Relaxed structures from a DFT study of these cases:
- tetrakis(tert-butoxo)hafnium adsorbed on bare amorphous Al2O3
- the reaction Hf(OtBu)4 → Hf(OtBu)3* + OtBu* (Hf(OtBu)4 = tetrakis(tert-butoxo)hafnium) on bare amorphous Al2O3

They can include metastable forms and reference structures, such as a clean host or a free molecule. Learned potentials proposed many of the starting structures, and made any amorphous part.

A slab (Al36C16H42HfO61), relaxed in r2SCAN+rVV10 with the first 52 atoms held:
156
Lattice="10.3634 0 0 -0.0736 10.699 0 0 0 32.5" pbc="T T F"
H 0.559 4.656 6
H 9.607 0.713 6.198
H 5.632 10.403 6.731
O 0.467 5.129 6.828
O 9.748 10.666 6.761
H 9.216 6.821 7.071
O 5.081 10.394 7.52
H 5.85 3.325 7.611
H 1.074 0.032 7.696
O 8.667 6.339 7.703
O 9.895 2.857 7.856
O 7.309 9.059 7.923
O 7.394 1.112 8.008
O 5.21 2.731 8.013
O 2.407 3.369 8.13
Al 9.449 4.684 8.081
Al 1.776 5.05 8.104
O 2.843 6.349 8.106
Al 8.641 10.293 8.097
O 1.708 0.529 8.281
Al 1.059 2.227 8.485
Al 5.694 1.061 8.626
O 7.882 4.029 8.639
O 9.609 8.793 8.656
Al 8.473 2.212 8.85
Al 5.698 9.097 8.78
Al 8.071 7.672 8.858
O 3.776 9.044 9.201
Al 3.864 3.176 9.336
O 0.419 4.942 9.326
O 9.387 0.712 9.424
Al 3.141 7.388 9.432
O 4.031 1.361 9.509
O 6.329 7.542 9.528
Al 2.936 10.63 9.5
O 5.972 10.427 9.972
Al 6.879 4.149 10.114
O 0.801 2.328 10.245
O 5.134 4.168 10.174
Al 10.305 8.272 10.16
O 1.593 7.613 10.329
O 9.011 7.104 10.36
O 7.605 2.534 10.503
O 2.728 4.054 10.619
Al 0.226 0.58 10.739
O 4.096 6.629 10.674
Al 0.954 4.024 10.782
O 1.936 10.629 10.955
O 7.274 5.504 11.122
Al 5.875 6.843 11.183
O 9.971 9.604 11.252
Al 4.009 4.947 11.604
Al 5.924 10.088 11.679
Al 8.946 6.052 11.815
Al 8.117 1.819 11.979
O 10.15 4.628 12.03
Al 1.849 7.172 12.032
O 9.798 1.391 12.172
O 6.333 8.373 12.159
O 7.29 0.349 12.466
O 0.127 7.332 12.478
O 4.433 10.544 12.54
O 2.455 5.626 12.634
O 5.197 5.964 12.642
Al 2.556 10.392 12.642
O 4.581 3.473 12.672
O 2.615 8.543 12.828
Al 10.172 9.007 12.969
O 2.389 1.524 13.184
O 7.613 2.786 13.395
Al 0.643 1.421 13.481
O 0.821 10.368 13.501
O 8.507 5.873 13.568
Al 3.529 2.642 13.829
Al 5.949 3.246 13.776
Al 6.974 8.279 13.833
O 8.6 9.036 13.812
Al 9.872 4.694 13.944
Al 7.824 10.603 14.125
O 0.034 2.894 14.202
Al 4.89 0.026 14.314
Al 2.378 5.382 14.397
Al 5.119 6.067 14.353
O 5.03 1.798 14.495
Al 2.728 8.386 14.619
O 6.311 9.827 14.574
Al 8.758 2.61 14.847
O 6.051 4.621 14.841
O 2.995 3.878 14.868
O 0.724 5.587 14.924
O 3.514 6.724 14.881
O 6.438 7.072 14.919
O 3.472 9.9 14.969
O 1.08 8.247 15.094
O 8.665 0.957 15.198
Al 7.599 5.625 15.326
O 8.719 4.209 15.426
Al 0.18 7.03 15.841
O 8.835 6.772 16.115
H 6.076 2.972 16.593
H 4.42 4.731 16.665
H 1.074 9.738 16.95
H 2.855 7.844 17.148
O 7.118 5.436 17.278
H 6.305 8.69 17.282
H 7.696 9.785 17.365
H 1.033 4.05 17.473
C 6.314 3.154 17.639
C 4.75 5.119 17.627
H 4.742 6.21 17.607
O 0.348 7.181 17.649
H 7.331 2.823 17.85
C 6.783 9.473 17.878
H 6.109 10.334 17.915
H 9.488 2.542 17.995
C 6.141 4.626 17.993
C 0.753 9.554 17.976
H 10.035 9.691 18.029
Hf 8.733 6.402 18.128
H 5.626 2.551 18.238
C 2.603 7.876 18.208
H 4.025 4.783 18.371
C 1.128 8.148 18.428
C 1.296 4.069 18.535
H 1.224 10.291 18.631
H 2.015 3.267 18.717
H 2.891 6.924 18.652
H 3.199 8.667 18.665
H 1.774 5.024 18.751
C 9.736 2.573 19.059
O 9.519 4.962 19.151
O 7.949 7.82 19.173
H 0.037 1.733 19.275
C 7.099 8.962 19.28
C 0.055 3.893 19.403
H 5.287 7.792 19.408
C 6.354 4.804 19.497
H 8.821 2.445 19.639
H 8.744 10.338 19.607
H 7.331 4.433 19.808
H 6.267 5.853 19.785
C 0.799 7.945 19.901
H 5.591 4.247 20.042
C 5.824 8.536 19.997
H 10.117 8.175 20.113
H 5.165 9.394 20.147
C 7.824 10.024 20.1
H 7.264 0.206 20.224
H 1 6.915 20.198
H 1.421 8.606 20.507
C 0.413 3.922 20.886
H 6.063 8.107 20.973
H 1.084 3.098 21.141
H 0.907 4.861 21.144
H 8.074 9.635 21.089
H 9.872 3.833 21.49

A slab (Al36C16H42HfO61), relaxed in r2SCAN+rVV10 with the first 52 atoms held:
156
Lattice="10.3634 0 0 -0.0736 10.699 0 0 0 32.5" pbc="T T F"
H 0.559 4.656 6
H 9.607 0.713 6.198
H 5.632 10.403 6.731
O 0.467 5.129 6.828
O 9.748 10.666 6.761
H 9.216 6.821 7.071
O 5.081 10.394 7.52
H 5.85 3.325 7.611
H 1.074 0.032 7.696
O 8.667 6.339 7.703
O 9.895 2.857 7.856
O 7.309 9.059 7.923
O 7.394 1.112 8.008
O 5.21 2.731 8.013
O 2.407 3.369 8.13
Al 9.449 4.684 8.081
Al 1.776 5.05 8.104
O 2.843 6.349 8.106
Al 8.641 10.293 8.097
O 1.708 0.529 8.281
Al 1.059 2.227 8.485
Al 5.694 1.061 8.626
O 7.882 4.029 8.639
O 9.609 8.793 8.656
Al 8.473 2.212 8.85
Al 5.698 9.097 8.78
Al 8.071 7.672 8.858
O 3.776 9.044 9.201
Al 3.864 3.176 9.336
O 0.419 4.942 9.326
O 9.387 0.712 9.424
Al 3.141 7.388 9.432
O 4.031 1.361 9.509
O 6.329 7.542 9.528
Al 2.936 10.63 9.5
O 5.972 10.427 9.972
Al 6.879 4.149 10.114
O 0.801 2.328 10.245
O 5.134 4.168 10.174
Al 10.305 8.272 10.16
O 1.593 7.613 10.329
O 9.011 7.104 10.36
O 7.605 2.534 10.503
O 2.728 4.054 10.619
Al 0.226 0.58 10.739
O 4.096 6.629 10.674
Al 0.954 4.024 10.782
O 1.936 10.629 10.955
O 7.274 5.504 11.122
Al 5.875 6.843 11.183
O 9.971 9.604 11.252
Al 4.009 4.947 11.604
Al 5.845 10.14 11.674
Al 8.965 6.026 11.762
Al 8.112 1.877 12.034
O 10.136 4.592 11.991
Al 1.872 7.184 12.046
O 6.22 8.415 12.146
O 9.787 1.386 12.167
O 7.27 0.365 12.384
O 0.134 7.299 12.473
O 2.46 5.626 12.628
O 4.373 10.57 12.592
O 4.571 3.462 12.724
O 5.209 5.95 12.652
Al 2.473 10.391 12.676
O 2.595 8.523 12.929
Al 10.112 8.96 12.91
O 2.243 1.46 13.324
O 8.532 5.796 13.479
O 0.791 10.232 13.518
O 7.565 2.679 13.585
Al 0.406 1.271 13.686
O 8.53 8.954 13.709
Al 3.44 2.61 13.826
Al 6.853 8.372 13.803
Al 5.898 3.217 13.916
Al 9.9 4.592 13.859
Al 7.898 10.597 13.962
O -0.019 2.91 14.276
Al 4.853 0.038 14.369
Al 2.362 5.385 14.395
Al 5.093 6.056 14.368
O 4.93 1.8 14.567
O 6.365 9.948 14.569
Al 2.693 8.371 14.744
O 9.163 0.813 14.753
O 0.679 5.569 14.836
O 2.99 3.892 14.861
O 6.095 4.667 14.924
O 3.509 6.696 14.915
O 6.442 7.099 14.853
Al 7.678 5.736 15.035
O 3.556 9.812 15.104
Al 8.763 2.498 15.159
O 8.727 4.271 15.429
O 1.125 8.185 15.436
Al 0.135 6.908 15.929
H 1.774 2.18 16.034
O 8.799 6.535 16.201
H 6.159 0.747 16.589
H 8.289 10.344 16.719
H 0.689 1.002 16.815
C 1.61 1.577 16.928
O 8.295 2.44 16.901
H 2.44 0.874 17.032
H 2.935 3.933 17.293
Hf 9.401 4.628 17.393
C 6.298 1.271 17.535
H 5.804 2.241 17.464
H 2.807 7.694 17.54
O 0.515 6.206 17.559
C 8.49 0.098 17.701
H 5.698 5.217 17.749
C 7.783 1.445 17.825
H 0.733 8.893 17.82
H 9.557 0.192 17.893
O 0.414 3.394 17.942
H 7.1 7.365 18.047
C 1.526 2.524 18.124
C 2.81 3.341 18.2
H 3.038 6.063 18.189
H 5.813 0.676 18.313
H 3.667 2.67 18.285
C 2.617 7.045 18.396
H 7.997 10.109 18.439
C 1.124 6.938 18.666
C 0.497 8.326 18.724
C 5.759 5.059 18.83
O 8.157 5.076 18.764
H 9.777 8.252 18.821
H 5.721 3.987 19.018
H 2.805 3.992 19.075
C 7.052 7.175 19.12
C 7.968 1.962 19.247
H 4.884 5.514 19.294
H 3.127 7.474 19.262
H 0.478 1.08 19.371
C 1.339 1.747 19.425
H 9.01 2.213 19.437
H 7.371 2.854 19.413
C 7.03 5.675 19.399
H 6.156 7.648 19.527
H 2.225 1.141 19.628
H 7.924 7.633 19.592
H 0.884 8.881 19.581
H 1.238 5.154 19.886
C 0.843 6.168 19.947
H 7.658 1.196 19.961
H 10.131 6.106 20.123
H 1.193 2.436 20.26
H 1.304 6.675 20.796
C 7.132 5.408 20.898
H 7.138 4.336 21.099
H 8.051 5.839 21.298
H 6.285 5.855 21.422

A slab (Al36C16H42HfO61), relaxed in r2SCAN+rVV10 with the first 52 atoms held:
156
Lattice="10.3634 0 0 -0.0736 10.699 0 0 0 32.5" pbc="T T F"
H 0.559 4.656 6
H 9.607 0.713 6.198
H 5.632 10.403 6.731
O 0.467 5.129 6.828
O 9.748 10.666 6.761
H 9.216 6.821 7.071
O 5.081 10.394 7.52
H 5.85 3.325 7.611
H 1.074 0.032 7.696
O 8.667 6.339 7.703
O 9.895 2.857 7.856
O 7.309 9.059 7.923
O 7.394 1.112 8.008
O 5.21 2.731 8.013
O 2.407 3.369 8.13
Al 9.449 4.684 8.081
Al 1.776 5.05 8.104
O 2.843 6.349 8.106
Al 8.641 10.293 8.097
O 1.708 0.529 8.281
Al 1.059 2.227 8.485
Al 5.694 1.061 8.626
O 7.882 4.029 8.639
O 9.609 8.793 8.656
Al 8.473 2.212 8.85
Al 5.698 9.097 8.78
Al 8.071 7.672 8.858
O 3.776 9.044 9.201
Al 3.864 3.176 9.336
O 0.419 4.942 9.326
O 9.387 0.712 9.424
Al 3.141 7.388 9.432
O 4.031 1.361 9.509
O 6.329 7.542 9.528
Al 2.936 10.63 9.5
O 5.972 10.427 9.972
Al 6.879 4.149 10.114
O 0.801 2.328 10.245
O 5.134 4.168 10.174
Al 10.305 8.272 10.16
O 1.593 7.613 10.329
O 9.011 7.104 10.36
O 7.605 2.534 10.503
O 2.728 4.054 10.619
Al 0.226 0.58 10.739
O 4.096 6.629 10.674
Al 0.954 4.024 10.782
O 1.936 10.629 10.955
O 7.274 5.504 11.122
Al 5.875 6.843 11.183
O 9.971 9.604 11.252
Al 4.009 4.947 11.604
Al 5.95 10.16 11.696
Al 8.945 6.031 11.788
Al 8.157 1.935 12.028
O 10.003 4.5 11.962
Al 1.824 7.149 12.011
O 6.333 8.418 12.143
O 9.827 1.408 12.176
O 0.06 7.281 12.483
O 7.274 0.479 12.554
O 2.404 5.592 12.556
Al 2.564 10.376 12.642
O 4.429 10.525 12.556
O 4.685 3.479 12.66
O 5.17 5.993 12.65
O 2.533 8.529 12.81
Al 10.181 9.018 12.997
O 2.421 1.517 13.181
O 7.764 3.144 13.248
Al 0.668 1.404 13.474
O 0.831 10.368 13.524
O 8.577 5.925 13.653
Al 3.618 2.63 13.77
Al 6.073 3.284 13.804
Al 9.478 4.245 13.793
Al 6.896 8.336 13.83
O 8.565 9.05 13.825
Al 7.806 10.666 14.207
Al 4.833 0.003 14.345
Al 2.221 5.283 14.307
O 0.014 2.732 14.367
Al 4.993 6.055 14.36
O 5.088 1.78 14.48
O 0.514 5.255 14.586
Al 2.522 8.333 14.611
O 6.282 9.851 14.61
O 3.021 3.869 14.768
O 3.334 6.678 14.839
Al 9.986 6.75 14.784
O 0.794 8.05 14.841
O 5.975 4.655 14.894
O 6.356 7.091 14.878
O 3.38 9.827 14.926
O 8.607 0.966 15.343
Al 7.425 5.679 15.476
O 8.49 4.036 15.631
Al 9.319 2.462 15.76
O 8.954 6.474 16.158
H 1.502 1.133 16.296
H 2.393 3.399 16.726
H 6.38 8.314 16.882
H 4.499 6.766 16.956
O 10.144 2.988 17.235
C 1.195 1.039 17.343
O 6.961 5.591 17.306
H 0.322 0.382 17.401
H 7.294 1.265 17.419
H 0.518 7.862 17.508
H 1.817 6.661 17.635
H 5.6 3.111 17.727
Hf 8.9 4.782 17.687
C 2.091 3.341 17.771
H 2.022 0.55 17.862
C 4.79 6.411 17.945
C 6.734 7.985 17.856
H 7.821 8.062 17.868
C 0.913 2.403 17.957
H 4.477 5.371 18.047
H 1.817 4.339 18.114
C 6.288 6.554 18.165
C 1.247 7.415 18.186
H 2.942 3.001 18.363
C 7.443 1.182 18.498
H 1.942 8.192 18.516
H 6.324 8.656 18.614
H 8.482 0.91 18.682
H 4.245 7.014 18.676
C 5.636 2.837 18.784
O 7.964 3.509 18.807
H 6.811 0.366 18.855
H 4.989 1.97 18.943
O 10.031 5.76 18.9
C 7.066 2.488 19.198
C 0.563 2.28 19.432
H 5.234 3.665 19.368
C 0.538 6.779 19.378
H 9.332 8.27 19.437
H 10.103 1.588 19.596
C 6.632 6.244 19.62
H 0.283 3.252 19.843
H 2.165 5.415 19.847
H 7.706 6.329 19.798
H 6.32 5.243 19.902
H 1.436 1.914 19.977
C 10.067 7.827 20.11
C 1.534 6.15 20.349
H 6.132 6.965 20.27
H 0.346 8.624 20.49
C 7.167 2.333 20.714
H 2.182 6.918 20.778
H 8.183 2.055 20.999
H 9.541 7.376 20.954
H 6.481 1.564 21.076
H 6.922 3.277 21.205
H 1.001 5.653 21.161

A slab (Al36C16H42HfO61), relaxed in r2SCAN+rVV10 with the first 52 atoms held:
156
Lattice="10.3634 0 0 -0.0736 10.699 0 0 0 32.5" pbc="T T F"
H 0.559 4.656 6
H 9.607 0.713 6.198
H 5.632 10.403 6.731
O 0.467 5.129 6.828
O 9.748 10.666 6.761
H 9.216 6.821 7.071
O 5.081 10.394 7.52
H 5.85 3.325 7.611
H 1.074 0.032 7.696
O 8.667 6.339 7.703
O 9.895 2.857 7.856
O 7.309 9.059 7.923
O 7.394 1.112 8.008
O 5.21 2.731 8.013
O 2.407 3.369 8.13
Al 9.449 4.684 8.081
Al 1.776 5.05 8.104
O 2.843 6.349 8.106
Al 8.641 10.293 8.097
O 1.708 0.529 8.281
Al 1.059 2.227 8.485
Al 5.694 1.061 8.626
O 7.882 4.029 8.639
O 9.609 8.793 8.656
Al 8.473 2.212 8.85
Al 5.698 9.097 8.78
Al 8.071 7.672 8.858
O 3.776 9.044 9.201
Al 3.864 3.176 9.336
O 0.419 4.942 9.326
O 9.387 0.712 9.424
Al 3.141 7.388 9.432
O 4.031 1.361 9.509
O 6.329 7.542 9.528
Al 2.936 10.63 9.5
O 5.972 10.427 9.972
Al 6.879 4.149 10.114
O 0.801 2.328 10.245
O 5.134 4.168 10.174
Al 10.305 8.272 10.16
O 1.593 7.613 10.329
O 9.011 7.104 10.36
O 7.605 2.534 10.503
O 2.728 4.054 10.619
Al 0.226 0.58 10.739
O 4.096 6.629 10.674
Al 0.954 4.024 10.782
O 1.936 10.629 10.955
O 7.274 5.504 11.122
Al 5.875 6.843 11.183
O 9.971 9.604 11.252
Al 4.009 4.947 11.604
Al 8.876 5.971 11.743
Al 5.936 10.116 11.665
Al 8.066 1.673 11.991
O 10.127 4.644 11.97
Al 1.937 7.27 12.082
O 9.809 1.358 12.163
O 6.346 8.392 12.154
O 7.301 0.222 12.411
O 2.49 5.681 12.619
O 5.222 5.957 12.607
O 4.503 10.584 12.606
O 4.585 3.492 12.686
Al 2.644 10.43 12.676
O 0.257 7.539 12.784
O 2.738 8.599 12.883
Al 10.112 9.248 12.948
O 2.425 1.558 13.165
Al 0.676 1.439 13.447
O 7.607 2.761 13.355
O 8.694 6.008 13.533
O 0.893 10.403 13.554
Al 5.971 3.281 13.775
Al 7.022 8.528 13.789
Al 3.554 2.661 13.867
Al 9.913 4.6 13.858
O 0.04 2.882 14.149
O 8.76 9 14.098
Al 5.198 6.161 14.307
Al 5.061 0.076 14.378
Al 2.428 5.426 14.403
O 5.067 1.858 14.545
O 0.723 5.585 14.694
Al 10.243 7.161 14.702
Al 2.791 8.426 14.713
Al 8.738 2.595 14.773
O 6.117 4.705 14.788
O 6.545 7.179 14.776
O 2.986 3.899 14.882
O 3.599 6.745 14.884
O 6.501 9.909 14.863
O 3.613 9.926 14.999
O 8.819 1.013 15.303
O 8.722 4.234 15.287
Al 7.67 5.696 15.278
O 1.184 8.151 15.264
Al 8.204 10.135 15.46
O 8.938 6.953 15.909
H 0.622 0.264 16.423
H 6.369 3.103 16.555
H 4.571 4.71 16.744
O 7.157 5.716 17.135
O 8.694 9.505 17.08
H -0.021 4.721 17.201
H 1.012 9.443 17.175
H 5.159 9.561 17.189
H 9.15 1.633 17.382
H 1.334 6.903 17.419
C 0.59 10.427 17.372
H 4.382 8.005 17.466
H 7.813 3.214 17.6
C 6.736 3.348 17.551
C 4.898 5.029 17.734
Hf 8.207 7.408 17.742
C 6.381 4.774 17.945
H 4.676 6.087 17.863
C 4.63 8.962 17.931
H 1.324 0.284 18.043
C 9.579 10.324 18.004
H 3.697 9.474 18.176
C 9.053 0.995 18.251
H 6.266 2.656 18.254
H 1.082 3.918 18.33
C 0.177 4.526 18.256
H 8.005 0.923 18.533
H 4.317 4.463 18.467
H 2.427 6.017 18.495
C 1.519 6.621 18.459
H 9.707 3.952 18.665
O 6.717 8.137 18.779
O 9.514 6.61 18.884
H 6.356 0.073 19.011
C 0.345 5.83 19.025
H 1.699 7.531 19.038
H 9.589 1.465 19.078
C 5.505 8.767 19.164
H 10.191 8.659 19.269
C 9.667 9.607 19.342
C 6.763 4.958 19.413
H 7.813 4.712 19.571
H 6.594 5.98 19.747
H 4.518 6.94 19.817
H 8.678 9.443 19.776
C 5.83 10.132 19.767
H 6.156 4.293 20.029
H 10.23 10.238 20.031
H 4.92 10.618 20.124
C 4.799 7.914 20.217
C 0.536 5.567 20.514
H 3.889 8.414 20.557
H 6.521 10.031 20.606
H 1.442 4.981 20.687
H 10.047 5.016 20.915
H 0.625 6.51 21.058
H 5.451 7.761 21.079

A slab (Al36C16H42HfO61), relaxed in r2SCAN+rVV10 with the first 52 atoms held:
156
Lattice="10.3634 0 0 -0.0736 10.699 0 0 0 32.5" pbc="T T F"
H 0.559 4.656 6
H 9.607 0.713 6.198
H 5.632 10.403 6.731
O 0.467 5.129 6.828
O 9.748 10.666 6.761
H 9.216 6.821 7.071
O 5.081 10.394 7.52
H 5.85 3.325 7.611
H 1.074 0.032 7.696
O 8.667 6.339 7.703
O 9.895 2.857 7.856
O 7.309 9.059 7.923
O 7.394 1.112 8.008
O 5.21 2.731 8.013
O 2.407 3.369 8.13
Al 9.449 4.684 8.081
Al 1.776 5.05 8.104
O 2.843 6.349 8.106
Al 8.641 10.293 8.097
O 1.708 0.529 8.281
Al 1.059 2.227 8.485
Al 5.694 1.061 8.626
O 7.882 4.029 8.639
O 9.609 8.793 8.656
Al 8.473 2.212 8.85
Al 5.698 9.097 8.78
Al 8.071 7.672 8.858
O 3.776 9.044 9.201
Al 3.864 3.176 9.336
O 0.419 4.942 9.326
O 9.387 0.712 9.424
Al 3.141 7.388 9.432
O 4.031 1.361 9.509
O 6.329 7.542 9.528
Al 2.936 10.63 9.5
O 5.972 10.427 9.972
Al 6.879 4.149 10.114
O 0.801 2.328 10.245
O 5.134 4.168 10.174
Al 10.305 8.272 10.16
O 1.593 7.613 10.329
O 9.011 7.104 10.36
O 7.605 2.534 10.503
O 2.728 4.054 10.619
Al 0.226 0.58 10.739
O 4.096 6.629 10.674
Al 0.954 4.024 10.782
O 1.936 10.629 10.955
O 7.274 5.504 11.122
Al 5.875 6.843 11.183
O 9.971 9.604 11.252
Al 4.009 4.947 11.604
Al 5.889 10.117 11.674
Al 8.954 6.043 11.781
Al 8.093 1.84 12.003
O 10.141 4.607 12.006
Al 1.81 7.167 12.047
O 6.293 8.398 12.136
O 9.774 1.374 12.177
O 7.238 0.383 12.492
O 0.083 7.339 12.486
O 4.395 10.542 12.521
O 2.445 5.62 12.607
O 5.209 5.951 12.646
O 4.573 3.483 12.695
Al 2.521 10.345 12.724
O 2.504 8.501 12.934
Al 10.079 9.02 12.934
O 2.333 1.503 13.209
O 7.585 2.819 13.419
Al 0.592 1.379 13.516
O 8.538 5.847 13.51
O 0.743 10.318 13.569
Al 3.492 2.633 13.82
Al 5.919 3.27 13.844
Al 6.9 8.35 13.807
O 8.528 9.077 13.796
Al 9.887 4.631 13.885
O 10.338 2.859 14.221
Al 7.757 10.642 14.164
Al 4.824 0.052 14.296
Al 2.392 5.382 14.37
Al 5.119 6.065 14.364
O 4.995 1.808 14.508
O 6.236 9.85 14.585
O 0.715 5.535 14.817
O 6.464 7.082 14.848
Al 2.648 8.367 14.758
O 3.329 9.973 14.838
Al 8.706 2.642 14.907
O 2.983 3.876 14.858
O 6.085 4.66 14.914
O 3.527 6.71 14.867
Al 7.707 5.731 15.104
O 8.562 0.995 15.254
O 8.692 4.265 15.433
O 1.171 8.064 15.565
Al 0.199 6.734 16.03
O 8.768 6.825 16.154
H 5.061 8.662 16.414
H 1.11 3.744 16.869
H 2.83 5.55 17.145
H -0.005 9.77 17.235
H 4.387 7.334 17.364
C 4.651 8.39 17.385
H 6.596 10.318 17.418
H 6.29 3.963 17.529
H 3.751 8.98 17.575
O 0.269 6.184 17.712
C 0.813 3.843 17.916
H 10.111 3.635 18.01
H 8.921 10.529 17.957
C 9.981 10.317 18.105
H 0.222 0.573 18.155
C 2.56 5.613 18.202
Hf 8.545 6.957 18.234
O 6.806 7.784 18.155
C 1.109 5.246 18.435
C 5.714 8.632 18.445
C 6.176 10.086 18.4
H 8.133 2.611 18.498
H 1.369 3.103 18.497
C 5.969 4.254 18.533
H 5.517 5.246 18.474
H 5.413 0.065 18.59
H 2.752 6.625 18.558
H 3.211 4.925 18.742
H 1.629 8.559 18.668
H 5.211 3.54 18.866
O 8.09 5.241 19.008
H 6.945 10.261 19.154
O 9.449 8.301 19.299
C 10.196 9.506 19.384
C 7.841 2.914 19.507
C 7.161 4.281 19.484
C 1.312 9.159 19.523
H 1.918 10.068 19.554
C 5.183 8.287 19.834
H 7.161 2.156 19.904
C 0.798 5.353 19.923
H 4.838 7.251 19.86
H 8.735 2.937 20.133
H 10.132 5.061 20.126
H 4.344 8.933 20.101
H 0.948 6.375 20.27
H 1.493 8.592 20.439
H 1.463 4.693 20.483
H 8.659 10.533 20.51
H 5.973 8.41 20.578
C 9.715 10.279 20.607
H 10.354 0.507 20.727
C 6.731 4.684 20.891
H 6.268 5.671 20.873
H 6.016 3.97 21.304
H 7.601 4.723 21.55
H 9.842 9.673 21.506

A slab (Al36C16H42HfO61), relaxed in r2SCAN+rVV10 with the first 52 atoms held:
156
Lattice="10.3634 0 0 -0.0736 10.699 0 0 0 32.5" pbc="T T F"
H 0.559 4.656 6
H 9.607 0.713 6.198
H 5.632 10.403 6.731
O 0.467 5.129 6.828
O 9.748 10.666 6.761
H 9.216 6.821 7.071
O 5.081 10.394 7.52
H 5.85 3.325 7.611
H 1.074 0.032 7.696
O 8.667 6.339 7.703
O 9.895 2.857 7.856
O 7.309 9.059 7.923
O 7.394 1.112 8.008
O 5.21 2.731 8.013
O 2.407 3.369 8.13
Al 9.449 4.684 8.081
Al 1.776 5.05 8.104
O 2.843 6.349 8.106
Al 8.641 10.293 8.097
O 1.708 0.529 8.281
Al 1.059 2.227 8.485
Al 5.694 1.061 8.626
O 7.882 4.029 8.639
O 9.609 8.793 8.656
Al 8.473 2.212 8.85
Al 5.698 9.097 8.78
Al 8.071 7.672 8.858
O 3.776 9.044 9.201
Al 3.864 3.176 9.336
O 0.419 4.942 9.326
O 9.387 0.712 9.424
Al 3.141 7.388 9.432
O 4.031 1.361 9.509
O 6.329 7.542 9.528
Al 2.936 10.63 9.5
O 5.972 10.427 9.972
Al 6.879 4.149 10.114
O 0.801 2.328 10.245
O 5.134 4.168 10.174
Al 10.305 8.272 10.16
O 1.593 7.613 10.329
O 9.011 7.104 10.36
O 7.605 2.534 10.503
O 2.728 4.054 10.619
Al 0.226 0.58 10.739
O 4.096 6.629 10.674
Al 0.954 4.024 10.782
O 1.936 10.629 10.955
O 7.274 5.504 11.122
Al 5.875 6.843 11.183
O 9.971 9.604 11.252
Al 4.009 4.947 11.604
Al 5.888 10.118 11.674
Al 8.953 6.044 11.78
Al 8.092 1.841 12.004
O 10.139 4.607 12.006
Al 1.813 7.169 12.048
O 6.292 8.399 12.136
O 9.773 1.373 12.178
O 7.238 0.383 12.49
O 0.086 7.34 12.485
O 4.393 10.54 12.526
O 2.446 5.62 12.605
O 5.21 5.951 12.647
O 4.574 3.484 12.698
Al 2.52 10.345 12.721
O 2.506 8.502 12.937
Al 10.08 9.019 12.933
O 2.332 1.5 13.209
O 7.583 2.818 13.421
Al 0.591 1.377 13.517
O 8.537 5.855 13.509
O 0.745 10.317 13.569
Al 3.491 2.63 13.819
Al 5.917 3.271 13.849
Al 6.902 8.35 13.804
O 8.529 9.077 13.794
Al 9.886 4.633 13.884
O 10.339 2.859 14.219
Al 7.759 10.642 14.161
Al 4.824 0.05 14.301
Al 2.391 5.381 14.368
Al 5.119 6.068 14.364
O 4.993 1.807 14.51
O 6.238 9.849 14.584
O 0.715 5.537 14.815
O 6.466 7.084 14.848
Al 2.647 8.365 14.763
Al 8.707 2.643 14.908
O 2.976 3.871 14.855
O 6.084 4.663 14.921
O 3.527 6.708 14.868
O 3.335 9.967 14.853
Al 7.709 5.734 15.104
O 8.571 0.993 15.249
O 8.698 4.27 15.421
O 1.171 8.061 15.571
Al 0.2 6.729 16.035
O 8.767 6.819 16.166
H 5.028 8.563 16.408
H 0.989 3.688 16.855
H 2.786 5.464 17.073
H 6.664 10.243 17.234
H 0.119 9.695 17.297
C 4.655 8.35 17.408
H 6.363 3.829 17.501
H 4.413 7.29 17.465
H 3.749 8.935 17.587
O 0.278 6.164 17.712
H 7.772 2.811 17.882
C 0.726 3.801 17.909
H 9.015 10.468 17.936
H 10.017 3.64 18.032
C 2.558 5.493 18.141
C 10.065 10.252 18.142
H 0.309 0.505 18.21
Hf 8.542 6.931 18.248
O 6.821 7.795 18.177
C 6.216 10.119 18.222
H 5.446 0.109 18.31
C 6.864 3.263 18.291
C 1.096 5.192 18.413
C 5.746 8.68 18.415
H 1.266 3.04 18.478
H 2.816 6.477 18.532
H 6.201 2.458 18.613
H 3.193 4.748 18.624
H 1.673 8.482 18.838
O 8.062 5.211 18.992
H 6.96 10.385 18.975
H 5.454 5.395 19.266
O 9.463 8.25 19.327
C 10.208 9.453 19.438
C 7.215 4.176 19.465
C 1.313 9.102 19.662
H 1.922 10.009 19.706
C 5.246 8.483 19.843
C 0.829 5.32 19.907
C 5.952 4.806 20.037
H 4.845 7.478 19.977
H 8.87 2.947 20.129
H 10.154 5.091 20.137
H 4.456 9.201 20.075
H 1.05 6.332 20.246
H 5.26 4.041 20.4
C 7.959 3.387 20.539
H 1.465 4.621 20.455
H 6.068 8.626 20.548
H 8.618 10.505 20.463
H 1.442 8.555 20.598
C 9.665 10.242 20.626
H 10.306 0.465 20.773
H 7.333 2.58 20.925
H 6.204 5.47 20.866
H 8.232 4.04 21.37
H 9.732 9.642 21.535
